Calculated properties

We ran rev-vdW-DF2 on Ag₃Au₃GaIn₂Y₃ in Imm2 (remark: doubtful: it includes the strain energy of another functional's geometry) and found that its mixing enthalpy with respect to F4̄3m YAuAgIn and F4̄3m YAuAgGa is 1.271 meV atom⁻¹.